1. wet-etch intermediate for aqueous cleavage of the Si-C bond in Si(OSiH3)2(OH)-CH3, a cluster model of carbon-doped oxide low-k, by NH2O⁻, 3 further explicit waters, etchant at 1 mol/L, associative path; at this point: adduct: B3LYP-D4/C-PCM d(Si–C) for the bond to the leaving group 1.928 angstrom
2. second intermediate in the aqueous cleavage of the Si-C bond of SiF3-C(SiH3)3 (a cluster model of SiC or SiCO) by F⁻, 3 further explicit waters, etchant at 1 mol/L, associative path; at this point: adduct: B3LYP-D4/C-PCM d(Si–C) for the bond to the leaving group 1.951 angstrom, Si–O bond distance (new bond) 1.997 angstrom, new bond–leaving group bond angle 179 deg
3. second transition state in the aqueous cleavage of the Si-C bond of Si(OH)3-CH3 (a low-k organosilicate cluster model) by OH⁻, 6 further explicit waters, etchant at 1 mol/L, associative path; at this point: Si-C breaks and H transfer: B3LYP-D4/C-PCM d(Si–C) for the bond to the leaving group 2.733 angstrom, imaginary frequency magnitude 387 cm^-1